First-principles data

Crystal; System; Theory; Remark; Quadrupole coupling C_Q of ¹¹⁵In [MHz]
amorphous multicomponent oxide with In, Ga and Zn cations in a mole ratio of 4:1:1; "In atom (bonded to 4 O; to 6 O without the defect; 2.56 Å from the defect) at an O vacancy (charge +2; the missing O was bonded to 3 In and 1 Ga; nearest metals Ga at 2.3 Å, In at 2.6 Å, In at 2.6 Å, In at 2.6 Å and Zn at 2.7 Å)"; HSE06 on r2SCAN geometries; "such values missed their lab check, which had only other elements; a learned potential made the glass"; 225